First-principles data

Compound & Symmetry & Case & Theory & VBM depth below vacuum [eV] \\
\hline
SiP & R-3m & sheet, 3 layers & HSE06+D3 & 5.68 \\
LaY3S6 (010) & P2_1/m, #11 & 4.0 Å thin film & DFT-r2SCAN & 6.39 \\
HfSnPtSe6 & - & two-dimensional structure & DFT-r2SCAN & 6.08 \\
K6AsBi (11-20) & P-6m2, #187 & 5.9 Å thin film & WC & 1.23 \\
CoI3 & R-3 & sheet, 1 layer & TM & 5.52 \\
CdHgZnTe3 (11-20) & P3m1, #156 & 9.0 Å thin film & DFT-r2SCAN & 5.40 \\
PbSe (10-10) & P6_3/mmc, #194 & 7.3 Å thin film & DFT-HSE06 & 5.14 \\
InGa2PSb2 (010) & Cm, #8 & 8.5 Å thin film & SCAN+rVV10 & 4.88 \\